First-principles data

We ran MACE-MPA-0 (machine-learned potential) on YAgSSe in P2$_1$ and found that its bulk modulus is 55 GPa.
When SrAu3 in R-3m is calculated with HSE12s, the calculated band gap is 0.00 eV.
When Hg3BeS4 in R3m is calculated with TASK, the electron effective mass is 0.13 m_e.
When Al$_6$Te$_2$Se$_3$S in P3m1 ((0001) biaxial strain, ε = -2%) is calculated with HSE06+D3, the volume is 26.0 Å³/atom.
When HfTi4W5 in P4/mmm is calculated with LDA, the formation energy is 0.08 eV/atom.
We ran SevenNet-0+D3(BJ) (machine-learned potential) on AsCF5N2OSe2 in P21/c, monoclinic and found that its formation energy is -1.01 eV/atom.
When V$_2$MoS$_4$Se$_2$ in P3m1 is calculated with WC, the density of states within about 0.2 eV of the Fermi level is 0.466 states/eV per atom, the spin polarisation near the Fermi level is -34.15 % and the largest spin moment on one atom is 0.598 μB.
When CoNiCu$_3$ in Imm2 is calculated with r2SCAN+rVV10, the magnetic moment is 0.48 μB/atom.
When TaWO5 in C2/c is calculated with LDA, the density of states within about 0.4 eV of the Fermi level is 0.372 states/eV per atom.
When rhombohedral As (+3% uniaxial deformation along [11$\bar{2}$0]) is calculated with LDA, the energy relative to the unstrained cell is 6.644 meV/atom and the uniaxial stress, positive in tension is 3.465 GPa.
When SrCaO4 in C2/m is calculated with HSE06, the calculated smallest direct gap is 4.391 eV.
When Mo$_3$Rh$_4$Ni in Cmm2 is calculated with PBEsol, the density of states within about 0.2 eV of the Fermi level is 1.010 states/eV per atom, the shear modulus (Hill average) is 111.8 GPa, the Young's modulus (Hill average) is 295.5 GPa, the Poisson's ratio (Hill average) is 0.321, the longitudinal speed of sound in a polycrystal is 6.110 km/s and the transverse speed of sound in a polycrystal is 3.139 km/s.
We ran LDA on Ni$_8$Al$_2$P in Immm and found that its density of states within about 0.4 eV of the Fermi level is 0.736 states/eV per atom.
We ran r2SCAN+SOC on YPt$_3$B$_2$ in P6/mmm (at the lattice parameters of YRu$_3$B$_2$) and found that its density of states within about 0.2 eV of the Fermi level is 0.586 states/eV per atom.
We ran optB88-vdW on a 2D sheet of SnMoTe$_4$ and found that its density of states within about 0.2 eV of the Fermi level is 0.758 states/eV per atom.
We ran r2SCAN on Ni$_3$AuSn$_2$Sb in Cm and found that its lattice constant a is 12.01 Å, its lattice constant b is 4.042 Å, its lattice constant c is 5.261 Å, its density is 10.02 g/cm³, its mean distance to the nearest neighbour is 2.566 Å and its β of the conventional cell is 108.2 °.
We ran HSE06 on CrHfF$_6$ in I4/mmm (9 GPa) and found that its magnetic moment is 0.50 μB/atom.
We ran HSE06 on TiMo$_5$Al$_2$ in P$\bar{4}$m2 and found that its formation energy is -0.27 eV/atom.
When Mo$_{15}$Sn$_2$Se$_{19}$ in R$\bar{3}$c ((0001) biaxial strain, ε = -3%) is calculated with LDA, the calculated band gap is 0.00 eV.
When B$_6$NP$_5$ in Pmm2 ((001) biaxial strain, ε = -1.5%) is calculated with TASK, the calculated band gap is 1.21 eV.
When Ti$_2$NbSnS$_8$ in P2/m is calculated with HSE06+D3(BJ), the calculated band gap is 0.00 eV.
When K2H4SnS2O10 in P-1 is calculated with MACE-MPA-0 (machine-learned potential), the volume is 14.2 Å³/atom.
We ran r2SCAN on K$_3$SeO$_4$F in I4/mcm (+2.25% shear, axes [100] and [001]) and found that its energy relative to the unstrained cell is 0.684 meV/atom and its shear stress is 0.579 GPa.
When Ba$_2$YAuO$_6$ in P4/mmm (P4/mmm atomic arrangement with 67% mixed pairs) is calculated with LDA (remark: doubtful: it includes the strain energy of another functional's geometry), the energy relative to the Fm-3m order is 78.43 meV/atom.